| Formula | Space group | Case | experiment | Method | Remark | Result |
|---|---|---|---|---|---|---|
| Y2In3Al3 | Pmmm | - | - | optB88-vdW | - | N(E) within ~0.2 eV of EF 0.454 states/eV per atom |
| MoTeS4 | P2/m | +3% biaxial strain in the (100) plane | - | rVV10 | doubtful: it relaxed to a cell whose proportions differ from the given one's by over 8% | volume per atom 23.5 Å3/atom |
| CaCu4In | #216 | uniaxially strained by +0.75% along [001] | - | PET-OMat-S (machine-learned potential) | - | lowest Γ-point phonon frequency excluding acoustic modes (imaginary reported as negative) 97.69 cm-1 |
| wurtzite InAs | #186 | -4.5% equibiaxial strain in (0001) | unstrained InAs (F-43m): density = 5.66 g/cm³ (given as specific gravity); unstrained InAs (wurtzite, P63mc): a = 4.274 Å | DFT (r2SCAN) | - | lattice constant a 4.117 angstrom; unit cell dimension c 7.264 angstrom; calculated density 5.909 g/cm³; mean nearest-neighbour distance 2.580 angstrom; shortest In nearest-neighbour distance 2.580 angstrom; maximum first-shell bond length around indium 2.629 angstrom |